YIrGe2 (space group Immm), electrons | r2SCAN + SOC (remark: The undoped crystal's own electrons and holes change the coefficient by 10 μV/K or more up to 10²⁰ per cm³ at 300 K, up to 10²¹ at 600 K and up to 10²¹ at 900 K, and the second set's often at heavier doping and lower temperature too. Those values hang on the overlap, and on giving electrons and holes the same relaxation time. HSE06 gives these bands no gap) | thermopower S with 1e+18 carriers/cm³ at room temperature: -5 uV/K | thermopower S with 1e+19 carriers/cm³ at room temperature: -5 uV/K | thermopower S with 1e+20 carriers/cm³ at room temperature: -5 uV/K | thermopower S with 1e+21 carriers/cm³ at room temperature: -3 uV/K
LaSiP₃ (space group P2₁/c, No. 14), conduction electrons | HSE06 + SOC | maximum PF/τ at room temperature: 14 ×10¹⁰ W/(m K² s) | maximum PF/τ at 600 K: 35 ×10¹⁰ W/(m K² s) | maximum PF/τ at 900 K: 55 ×10¹⁰ W/(m K² s)
IrSnS (space group P2₁/c, No. 14) | HSE06 + SOC | largest principal value of the undoped σ/τ tensor at 600 K: 0.0083 ×10¹⁸ per Ω m s | largest principal value of the undoped σ/τ tensor at 900 K: 0.16 ×10¹⁸ per Ω m s | σ/τ (no doping, second principal direction, T = 600 K): 0.0052 ×10¹⁸ per Ω m s | σ/τ (no doping, second principal direction, T = 900 K): 0.091 ×10¹⁸ per Ω m s | smallest eigenvalue of the σ/τ tensor at zero doping and 600 K: 0.0026 ×10¹⁸ per Ω m s | smallest eigenvalue of the σ/τ tensor at zero doping and 900 K: 0.047 ×10¹⁸ per Ω m s
Sr₄GeTe₅ (space group I4, No. 79) | r2SCAN+rVV10 (remark: without LO-TO splitting) | ω_max(Γ): 157 cm-1